Formula & System & Theory & Remark & Shortest edge of the pseudocubic cell [Å] & Middle edge of the pseudocubic cell [Å] & Longest edge of the pseudocubic cell [Å] \\
\hline
P42/nmc tetragonal HfO2 containing 6.25% scandium and 6.25% phosphorus on the metal sites & relaxed lattice parameters and positions (zero stress), one Hf28Sc2P2O64 SQS, no configurational averaging & DFT-LDA & not checked against measurements; the tetragonal cell is distorted, and is tetragonal only on average & 5.000 & 5.026 & 5.104 \\